Calculated properties

Crystal, Space group, Functional, Remark, Mixing enthalpy with respect to P2/c ScNbS₄ and P2/c InNbS₄ [meV per atom]
ScInNb₂S₈, "P2, monoclinic", r2SCAN, doubtful: the cell and its end members may not have kept one structure, 5.043